Simulation summary

formula & system & theory & remark & result \\
\hline
SiO$_{2}$(101) (α-cristobalite, 4.9 single silanols/nm²) & band of the bend of OH bonded to Si (mixed with the C-C stretch of CH3 bonded to C; rock of CH3 bonded to C; 2 modes per cell) at the reacting site after the step O-SiMe3* + AlMe2(OiPr) → O-AlMe(OiPr)* + SiMe4 (earlier: SiMe3(NMe2) binds at O-H and loses NMe2 as HNMe2), 1.6 nm² cell & r2SCAN+rVV10 & such values missed their lab check in r2SCAN+rVV10; the product may have lower forms & lowest harmonic frequency in the band 1148 cm^-1; harmonic wavenumber of the highest mode in the band 1156 cm^-1 \\
H-terminated Si(111) (apart from the reaction site) & band of the antisymmetric Si-H stretch of SiH3 bonded to Si (4 modes per cell) at the reacting site after the step Si2H6(g) → SiH3* + SiH3* (at two neighbouring top atoms (bare Si and bare Si)), 1.2 nm² cell & r2SCAN+rVV10 & the product may have lower forms & lowest harmonic frequency in the band 2209 cm^-1; harmonic wavenumber of the highest mode in the band 2217 cm^-1 \\
hydroxylated monoclinic ZrO2(001), with 7.5 bridging OH per nm² & band of the rock of CH3 bonded to Si (the highest in wavenumber of 3 such; 3 modes per cell) at the reacting site after the step O-H* + SiMe3(NMe2) → O-SiMe3* + HNMe2, 1.1 nm² cell & r2SCAN+rVV10 & such values missed their lab check in r2SCAN+rVV10; the product may have lower forms & lowest harmonic frequency in the band 828 cm^-1; harmonic wavenumber of the highest mode in the band 859 cm^-1; harmonic IR band position for out-of-plane polarization 844 cm^-1; ω$_{harm}$ (E ∥ surface) 854 cm^-1 \\
adsorbate-free W(110) & band of the C-H stretch of CH bonded to two C and W (mixed with the C-H stretch of CH bonded to two C and two W; 2 modes per cell) at the reacting site after the step RuCp2 → Ru(C5H5)* + C5H5*, 1.1 nm² cell & r2SCAN+rVV10 & such values missed their lab check in r2SCAN+rVV10; the product may have lower forms & lowest harmonic frequency in the band 3139 cm^-1; harmonic wavenumber of the highest mode in the band 3159 cm^-1 \\
β-Si3N4(10-10) with 4.5 NH2 and 4.5 NH per nm² & band of the Si-C stretch of CH3 bonded to Si (mixed with the rock of CH3 bonded to Si; 3 modes per cell) at the reacting site after the step N-H* + SiMe3(NMe2) → N-SiMe3* + HNMe2, 1.3 nm² cell & r2SCAN+rVV10 & such values missed their lab check in r2SCAN+rVV10; the product may have lower forms & lowest harmonic frequency in the band 667 cm^-1; harmonic wavenumber of the highest mode in the band 692 cm^-1 \\
bare Ir(111) & band of the C-C stretch of CH bonded to two C and Ru (mixed with the bend of CH bonded to two C and Ru; the lower in wavenumber of 2 such; 5 modes per cell) at the reacting site after the step Ru(EtCp)2 → C14H17Ru* + H* (Ru(EtCp)2 dissociates at a C-H bond of an ethyl's CH3), 1.0 nm² cell & r2SCAN+rVV10 & such values missed their lab check in r2SCAN+rVV10; the product may have lower forms & lowest harmonic frequency in the band 1349 cm^-1; harmonic wavenumber of the highest mode in the band 1410 cm^-1 \\
Si$_{0.5}$Ge$_{0.5}$(100), with OH on each dimer's Si and H on its Ge, on alternate sides of the row & band of the Si-O stretch of OH bonded to Si (mixed with the bend of OH bonded to Si; motion of the slab's own bonds; the lower in wavenumber of 2 such; 2 modes per cell) at the reacting site before the step O-H* + Hf(NMe2)4 → O-Hf(NMe2)3* + HNMe2, 1.2 nm² cell & r2SCAN+rVV10 & one random arrangement of the alloy & lowest harmonic frequency in the band 796 cm^-1; harmonic wavenumber of the highest mode in the band 810 cm^-1; harmonic IR band position for out-of-plane polarization 809 cm^-1; ω$_{harm}$ (E ∥ surface) 801 cm^-1 \\
bare Ru(0001) & band of the in-plane vibration of H bonded to three Ru (the higher in wavenumber of 2 such; 6 modes per cell) at the reacting site after the step SiH2* → SiH* + H* (earlier: SiH4 dissociates at its bond to H, then the fragment gives H to the face), 1.0 nm² cell & r2SCAN+rVV10 & such values missed their lab check in r2SCAN+rVV10; one H had left the Si atom beforehand, which the equation doesn't show; the product may have lower forms & lowest harmonic frequency in the band 761 cm^-1; harmonic wavenumber of the highest mode in the band 858 cm^-1 \\